With r²SCAN, we obtain for an O atom (bonded to 3 In and 1 Ga; 3.16 Å from the defect) at interstitial H (charge -1; as a hydroxyl; nearest metals Ga at 2.4 Å, Zn at 2.7 Å, In at 2.7 Å, Ga at 2.9 Å and Ga at 3.0 Å) in amorphous-phase InGaZnO4 (remark: not checked against measurements; a learned potential made the glass; metals trap two of the electrons, and in HSE06 such forms are almost never as stable as charge +1; includes a lasting rearrangement of the glass; without the cell's charged background, about 0.2 eV higher per unit of positive charge; with the core hole its sign may differ) an O 1s binding energy shift in the initial-state approximation, relative to the O mean in the pristine film of 0.10 eV and an initial-state contribution to the O 1s binding energy shift, referenced to the same atom with no defect present of -0.15 eV.